* Pt at the Mo/SiO₂ coincidence phase boundary, (110) plane of Mo against the O-terminated (0001) plane of α-quartz SiO₂, ground-state interstitial site, one solute per 1.19 nm² of interface, 17:6 surface-cell match, rotation angle 4.7°, SiO₂ under -0.9% and -4.3% in-plane strain: r2SCAN meta-GGA (remark: not checked against measurements; an idealized interface, with no sites tried inside the SiO2; the partner has distorted) segregation energy from substitutional solution in bulk molybdenum (negative when the solute is bound) -1.34 eV
* Hf at the coincidence interface of Mo(110) with TiN(001), substituting for Mo 3.2 Å from the interface plane, one solute atom per 0.84 nm², matched at 12:10 surface cells, rotated by 26.2°, TiN strained by -1.9% and -4.1%: r2SCAN meta-GGA (remark: not checked against measurements; an idealized interface, with no sites tried inside the TiN) segregation energy from substitutional solution in bulk molybdenum (negative when the solute is bound) -0.28 eV
* Ni at the coincidence interface of Mo(110) with Ru(0001), substituting on the most open Mo site, one solute atom per 1.05 nm², matched at 15:16 surface cells, rotated by 24.7°, Ru strained by 3% and 0.9%: r2SCAN meta-GGA (remark: not checked against measurements; an idealized interface, with no sites tried inside the Ru) segregation energy from substitutional solution in bulk molybdenum (negative when the solute is bound) -0.66 eV
* Y at the bcc Mo Σ9 (221)[1-10] symmetric tilt GB, Mo substitutional site, 1.1 Å off the boundary plane, 1 solute/0.89 nm²: r2SCAN meta-GGA (remark: this method missed its lab check) segregation energy from substitutional solution in bulk molybdenum (negative when the solute is bound) -1.16 eV
* interfacial Cu at coincident Mo(110)/w-AlN(000-1) (N-terminated), area per solute 0.84 nm², supercell with 6:5 surface cells, rotation angle 19.5°, in-plane strains in AlN of 1.4% and -0.6%: r2SCAN meta-GGA (remark: not checked against measurements; an idealized interface, with no sites tried inside the AlN) solute binding energy at the most stable site relative to a substitutional site in bulk Mo, negative if bound -0.92 eV
* Ge atom at the Mo/Ta coincidence interface with Mo(110) ∥ bcc Ta(110), substitutional solute on the most compressed Mo site, one solute atom per 0.63 nm² of interface, 9:8 surface-cell coincidence, in-plane rotation of 19.5°, in-plane strains of 1.1% and 1.1% in Ta: r2SCAN meta-GGA (remark: not checked against measurements; an idealized interface, with no sites tried inside the Ta; an atom of the conductor has entered the other material) segregation energy from substitutional solution in bulk molybdenum (negative when the solute is bound) -0.02 eV
* Cr at the coincidence interface of Mo(110) with Si-terminated 3C-SiC(111), substituting for Mo 1.0 Å from the interface plane, one solute atom per 0.84 nm², matched at 6:5 surface cells, rotated by 19.5°, SiC strained by 2.3% and 0.2%: r2SCAN meta-GGA (remark: not checked against measurements; an idealized interface, with no sites tried inside the SiC) segregation energy from substitutional solution in bulk molybdenum (negative when the solute is bound) -0.16 eV
* cobalt at the coincidence-lattice interface between the (110) face of Mo and the (0001) face of Ti, site: most stable interstitial, area per solute: 1.05 nm², matched surface cells: 15:14, rotation: 0.4°, Ti strain: 1.4% and -0.6%: r2SCAN meta-GGA (remark: not checked against measurements; an idealized interface, with no sites tried inside the Ti; the partner has distorted) segregation energy from substitutional solution in bulk molybdenum (negative when the solute is bound) -1.75 eV
* Cr at the coincidence interface of Mo(110) with Ta-terminated WC-type TaN(0001), substituting on the most compressed Mo site, one solute atom per 1.05 nm², matched at 15:14 surface cells, rotated by 0.4°, TaN strained by 1.4% and -0.7%: r2SCAN meta-GGA (remark: not checked against measurements; an idealized interface, with no sites tried inside the TaN) segregation energy from substitutional solution in bulk molybdenum (negative when the solute is bound) 0.04 eV
* interfacial Cr in the Mo(110)/Si₃N₄(0001) coincidence interface (beta polymorph of Si₃N₄), area per solute 1.05 nm², supercell with 15:2 surface cells, rotation angle 19.5°, in-plane strains in Si₃N₄ of 3.6% and 1.5%: r2SCAN meta-GGA (remark: not checked against measurements; an idealized interface, with no sites tried inside the Si3N4) solute binding energy at the most stable site relative to a substitutional site in bulk Mo, negative if bound -0.72 eV